First-principles data

According to r2SCAN meta-GGA, ordered ScSb0.5As0.5 (R-3m) (remark: the crystal is unstable) has a negative of the reaction energy for H2 uptake of 0.16 eV per molecule. At the r2SCAN meta-GGA level, La4Ni2Ru (I-42d) (remark: the crystal is unstable) shows a negative of the reaction energy for H2 uptake of 2.25 eV per molecule. At the r2SCAN+U level, Ti3Ru2Ir3Si2O20 (Cmm2) (species: H2) shows a negative of the reaction energy for H2 uptake of 1.71 eV per molecule and a first-step H2 uptake by mass of 0.31 %. At the r2SCAN meta-GGA level, TiSi (Cmcm) shows a negative of the reaction energy for H2 uptake of 0.11 eV per molecule and a first-step H2 uptake by mass of 1.33 %.